DFT (PBEsol) predicts that a sheet of AmOBr (+1.5% biaxial strain in its plane) has a maximum local spin moment of 5.322 μ_B, a strain energy of 3.280 meV per atom and a mean in-plane stress (σxx + σyy)/2 (negative in compression) of 1.385 N/m.
MS-PBEl gives PtSbSe (P2₁3, No. 198) an atomic volume of 21.3 A^3/atom.
MACE-MPA-0 (machine-learned potential) predicts that CuAu2In2 (P-3m1) has an atomic volume of 20.5 A^3/atom.
MS1 gives AlAuAg₂ (P4/mmm, No. 123) an atomic volume of 16.4 A^3/atom.
HSE06 hybrid DFT gives Mn₂Rb₃CsSb₄ (Amm2, No. 38) a maximum local spin moment of 4.086 μ_B.
r²SCAN+rVV10 predicts that SnSi₄C₃Ge₂ (Imm2, No. 44) ((100) in-plane biaxial strain of +0.5%) has a longest center-to-vertex distance in the Si coordination polyhedron of 1.916 Å and a strain along the (100) plane normal of -0.194 %.
PET-OMat-S (machine-learned potential) predicts that Al₅CoMn₄ (P4/mmm, No. 123) ((001) in-plane biaxial strain of -0.5%) has an atomic volume of 12.9 A^3/atom.
HSE06+BSE predicts that GaMg₂BaO₄F (I4/mcm, No. 140) has an index of refraction n at a wavelength of 589 nm accounting for electron-hole attraction of 1.927.